linzhiite (FeSi2), Sb atom occupying a Si lattice site, 1/36 substitution / r2SCAN+rVV10+SOC / energy of substitution 2.4 eV
stishovite (SiO2) [P4_2/mnm, No. 136], Pb atom occupying a Si lattice site, 1/16 substitution / SevenNet-l3i5 (machine-learned potential) / energy of substitution 8.7 eV